Computed values

compound & symmetry & system & functional & remark & result \\
\hline
single gas-phase pair of neutral Tc and Rh atoms & - & lowest-energy state found, with respect to the isolated atoms & scalar-relativistic r2SCAN & not checked against measurements & pair interaction energy at an interatomic distance of 0.3 Å 11338.9 eV; pair interaction energy at an interatomic distance of 0.35 Å 7792.1 eV; pair interaction energy at an interatomic distance of 0.4 Å 5391.0 eV; pair interaction energy at an interatomic distance of 0.45 Å 3806.9 eV; pair interaction energy at an interatomic distance of 0.5 Å 2780.6 eV; pair interaction energy at an interatomic distance of 0.6 Å 1584.3 eV \\
amorphous InGaZnO4 (cooled at 270 K/ps) & - & O atom (neighbours Ga at 1.89 Å (which has 3 O), Zn at 2.03 Å (4 O), Ga at 2.10 Å (5 O), In at 2.28 Å (6 O); 2.68 Å from the defect) at an O vacancy (charge +1; the missing O was bonded to 1 In, 1 Ga and 2 Zn; nearest metals Ga at 1.7 Å, In at 2.4 Å, Zn at 2.4 Å, Zn at 2.9 Å and Zn at 3.4 Å) & LAK on r2SCAN geometries & not checked against measurements; a learned potential made the glass; the structure isn't a minimum in HSE06; this form is never the stable one in HSE06 & Fermi contact coupling A_iso of ¹⁷O -46.1 MHz; smallest-magnitude principal component of the oxygen-17 hyperfine interaction -36.5 MHz; principal ¹⁷O hyperfine coupling constant of intermediate magnitude -36.6 MHz; ¹⁷O hyperfine principal value (largest in magnitude) -65.2 MHz \\
amorphous MoO3 surface bearing 4.1 OH groups per square nanometer, a model of the native oxide on Mo metal & - & reaction [C4H9O3P]H* + MoO2Cl2 → [C4H9O3P]MoO2Cl* + HCl at a full inhibitor layer of butylphosphonic acid (bound by BuPO3H2 + OH* → PC4H10O3* + H2O; 3.4 per nm²), less one molecule per cell,, cell footprint 1.46 nm² & optB88-vdW//r2SCAN+rVV10 & not checked against measurements; a structure isn't fully relaxed; one patch of a glass that a learned potential made; the reference layer relaxed to a lower form & net reaction energy with reactants and products at infinite separation -0.20 eV \\
interfacial W in the Mo(110)/N-TiN(111) coincidence interface (N-terminated TiN) & - & area per solute 0.98 nm², supercell with 14:13 surface cells, rotation angle 0.8°, in-plane strains in TiN of 0.2% and -2.7% & r²SCAN & this method missed its lab check; an idealized interface, with no sites tried inside the TiN; the fracture surfaces are metastable & Rice-Wang strengthening energy per solute atom (positive = strengthening, negative = embrittling), solute remaining on the Mo surface 0.00 eV; areal change in interface separation energy caused by the solute, solute left on the Mo surface 0.00 J m-2 \\
hafnium(IV) oxide & P4_2/nmc & Bi_{Hf} & DD-RSH-CAM & spin-orbit coupling matters here, and is left out; this method missed its lab check & ε(+/−) − E_v 2.80 eV; E_c − ε(+/−) 4.52 eV \\
OH-terminated amorphous TiO2 (4.1 OH nm⁻²) & - & MoO2Cl2 adsorbed on a full inhibitor layer of 3-hexyne (bound by hexyne + H* → C6H11*; 2.7 per nm²), less one molecule per cell,, cell footprint 1.46 nm² & rev-vdW-DF2//r2SCAN+rVV10 & not checked against measurements; includes a rearrangement of the surface; one patch of a glass that a learned potential made & adsorption energy of the intact molecule, negative when bound -0.73 eV \\
zinc blende boron monoarsenide & - & P_{As}, charge state 0, defect concentration 1×10²⁰ cm⁻³, T = 300 K, within the RTA & PBEsol (partly with r2SCAN force constants) + T-matrix and Boltzmann transport & the same calculation in r2SCAN missed its lab check & phonon frequency f_50 at 50% of the accumulated κ_ph 3.7 THz; phonon mean free path at 50% cumulative thermal conductivity 380 nm \\
antipolar orthorhombic (Pbca) ZrO2 with N on 6.25% of the anion sites and compensating vacancies on 3.12% of the O sites & - & stress-free, Zr32O58N4 cell & HSE06 on r2SCAN+rVV10 geometries & not checked against measurements; the polar phase is strongly distorted; a more distorted form of the stress-free polar phase is lower & ΔE relative to the polar Pca2_1 phase -17.8 meV per formula unit \\